At the r2SCAN+rVV10 level, AlMe2(OiPr) adsorbed on bare monoclinic HfO2(-111) (coverage 0.76 per nm², intact) shows a closest bonding distance of adsorbate C to surface Hf of 2.83 Å, a closest bonding distance of adsorbate O to surface Hf of 2.18 Å, a closest bonding distance of adsorbate Al to surface O of 1.77 Å, a largest change in Al–O bond distance upon adsorption of 0.156 Å, a largest change in Al–C bond distance upon adsorption of 0.084 Å and a largest change in C–O bond distance upon adsorption of 0.031 Å.